{"formula": "PdNiMg4La2", "sg": "#38", "xc": "r²SCAN", "reflectivity for light of wavelength 450 nm [%]": 57, "reflectivity for light of wavelength 550 nm [%]": 64, "reflectivity for light of wavelength 633 nm [%]": 64, "reflectivity for light of wavelength 650 nm [%]": 63}